When the removal of one surface atom as SrF2(g) on initially bare tetragonal SrTiO3(001), SrO-ended, after adsorbing 9.9 HF per nm² (1.21 nm² cell) is calculated with RPBE//r2SCAN+rVV10 (remark: not checked against measurements; a rebuilt layer, which a real surface needn't reach; an upper bound), the minimum removal energy over the sites sampled, any ligands coming from the surface is 2.92 eV.